DFT results

Formula & System & Method & Remark & Transition level above valence band of GaN (+1/0) [eV] \\
\hline
(V_O + 2H) defect near the interface of SiO2 on the polar surfaces of GaN & a-SiO2/GaN(000-1) N-face, interface 2, 1.4 Å into the a-SiO2 & r2SCAN & one site in one model; a metastable level in HSE06; the same calculation in HSE06 missed its lab check & 1.29 \\